According to r2SCAN, KAlSn (P-6m2) has a magnetization M of 0.0 μB/atom.
At the r2SCAN level, dilithium hexafluorozirconate (Li2ZrF6) (P2_1/c) shows a magnetization M of 0.0 μB/atom.